Simulation summary

| Crystal | Symmetry | System | Theory | Result |
|---|---|---|---|---|
| Pd3Cu3Sn2 | R3m | - | DFT-PBE | density of states within about 0.2 eV of the Fermi level 0.340 states/eV per atom |
| CdZn2 | P6/mmm | - | DFT (r2SCAN) | density of states within about 0.2 eV of the Fermi level 0.267 states/eV per atom |
| CoAl (cobalt aluminide) | P63/mmc | - | DFT-PBE | density of states within about 0.2 eV of the Fermi level 0.828 states/eV per atom; spin polarisation near the Fermi level -32.85 %; largest spin moment on one atom 0.666 μB |
| Fe5Pt3Ni2 | P4/mmm | 2.5 GPa | DFT-PBEsol | density of states within about 0.2 eV of the Fermi level 0.702 states/eV per atom; spin polarisation near the Fermi level -43.53 %; largest spin moment on one atom 2.746 μB |
| ordered Sn0.25Ge0.625Si0.125 | R3m | - | SCAN | density of states within about 0.2 eV of the Fermi level 0.132 states/eV per atom |
| PtGe (platinum monogermanide) | P63/mmc | - | MS2 | density of states within about 0.2 eV of the Fermi level 0.453 states/eV per atom; mean Fermi velocity 7.878 10⁵ m/s |
| Ta2WMo2 | C2/m | (001) in-plane biaxial strain of +1% | DFT-PBEsol | density of states within about 0.2 eV of the Fermi level 0.494 states/eV per atom; energy relative to the unstrained cell 3.410 meV/atom; mean in-plane stress, positive in tension 3.469 GPa |
| KSrFe4As4 | C2/m | -0.5% uniaxial strain along [001] | DFT-PBE | density of states within about 0.2 eV of the Fermi level 0.886 states/eV per atom |